formula & symmetry & case & theory & remark & result \\
\hline
delta-TiN & - & (001) surface, 16.8 Å thin film & DFT-PBEsol & - & density of states within about 0.2 eV of the Fermi energy 0.410 states/eV per atom \\
TiSi & Cmmm & (010) surface, 8.4 Å thin film & revPBE & - & density of states within about 0.2 eV of the Fermi energy 0.860 states/eV per atom \\
MoW$_2$Si$_6$ & C2/m & - & WC+SOC & - & density of states within about 0.2 eV of the Fermi energy 0.090 states/eV per atom \\
C54-TiSi$_2$ & - & - & RPBE & - & density of states within about 0.2 eV of the Fermi energy 0.361 states/eV per atom \\
CuCoSi$_2$ & Pmn2$_1$ & (100) surface, 6.8 Å thin film & DFT-PBEsol & - & density of states within about 0.2 eV of the Fermi energy 0.467 states/eV per atom \\
Ir2P & Fm-3m & (111) surface, 9.7 Å film & DFT-PBE & doubtful: the k-mesh, or the interpolation on it, may be too coarse & density of states within about 0.2 eV of the Fermi energy 0.341 states/eV per atom \\
In & P6$_3$/mmc & - & DFT-PBE & - & density of states within about 0.2 eV of the Fermi energy 0.471 states/eV per atom; mean magnitude of the group velocity on the Fermi surface 13.54 10⁵ m/s \\
AgOsYLu & F$\bar{4}$3m & (110) surface, 7.2 Å thin film & DFT-PBEsol & - & density of states within about 0.2 eV of the Fermi energy 0.751 states/eV per atom \\